Calculated properties

- the gas-phase dissociation WO2F → WOF + O: CCSD(T)//ωB97X-D3(BJ) (remark: not checked against measurements; some of this molecule's thresholds have a large triples correction) bond dissociation energy at 0 K 7.13 eV
- splitting of a free MoCl(NH₂) molecule into neutral Mo(NH₂) and Cl fragments: PBE0-D3(BJ)//ωB97X-D3(BJ) (remark: not checked against measurements; a structure keeps a stray imaginary mode) bond dissociation energy at 0 K 4.42 eV
- the gas-phase dissociation SiFBrI2 → SiBrI2 + F: PBE0-D3(BJ)//ωB97X-D3(BJ) (remark: not checked against measurements) bond dissociation energy at 0 K 5.95 eV
- the gas-phase dissociation BFCl2 → BCl2 + F: B2GP-PLYP-D3(BJ)//ωB97X-D3(BJ) (remark: not checked against measurements) bond dissociation energy at 0 K 7.03 eV
- gas-phase dissociation Cu(OH)(Me-amd) → Cu(OH) + Me-amd, Me-amd: N,N'-dimethylacetamidinato: B2GP-PLYP-D3(BJ)//ωB97X-D3(BJ) (remark: not checked against measurements) bond dissociation energy at 0 K 2.24 eV
- splitting of a free AsCl₂Br molecule into neutral AsCl₂ and Br fragments: B2GP-PLYP-D3(BJ)//ωB97X-D3(BJ) (remark: not checked against measurements) bond dissociation energy at 0 K 2.56 eV
- splitting of a free CH₂SH molecule into neutral HSCH and H fragments, parent molecule: sulfanylmethyl radical: r²SCAN-D4//ωB97X-D3(BJ) (remark: not checked against measurements) bond dissociation energy at 0 K 3.92 eV
- splitting of a free MnOCl molecule into neutral MnO and Cl fragments: CCSD(T)//ωB97X-D3(BJ) (remark: not checked against measurements) bond dissociation energy at 0 K 3.72 eV
- gas-phase dissociation TiCl4(NCMe) → TiCl4 + MeCN, NCMe: acetonitrile: r²SCAN-D4//ωB97X-D3(BJ) (remark: not checked against measurements) bond dissociation energy at 0 K 0.39 eV
- the gas-phase dissociation HCl → Cl + H: B2GP-PLYP-D3(BJ)//ωB97X-D3(BJ) (remark: not checked against measurements) bond dissociation energy at 0 K 4.26 eV
- the gas-phase dissociation IrH(chd) → IrH + chd, chd: 1,3-cyclohexadiene: B2GP-PLYP-D3(BJ)//ωB97X-D3(BJ) (remark: not checked against measurements) bond dissociation energy at 0 K 3.36 eV
- the gas-phase dissociation RhCp(C2H4)(CO) → RhCp(C2H4) + CO: r²SCAN-D4//ωB97X-D3(BJ) (remark: not checked against measurements) bond dissociation energy at 0 K 2.44 eV
- gas-phase dissociation TaF4(NHMe) → TaF4 + NHMe: PBE0-D3(BJ)//ωB97X-D3(BJ) (remark: not checked against measurements) bond dissociation energy at 0 K 3.91 eV
- the gas-phase dissociation Mo(NtBu)Me2 → MoMe2 + NtBu: ωB97M-V//ωB97X-D3(BJ) (remark: not checked against measurements) bond dissociation energy at 0 K 4.42 eV
- splitting of a free NiHCl molecule into neutral NiH and Cl fragments: ωB97M-V//ωB97X-D3(BJ) (remark: not checked against measurements) bond dissociation energy at 0 K 3.38 eV
- gas-phase dissociation Hf(NMe2)2 → Hf(NMe2) + NMe2: PBE0-D3(BJ)//ωB97X-D3(BJ) (remark: not checked against measurements) bond dissociation energy at 0 K 3.81 eV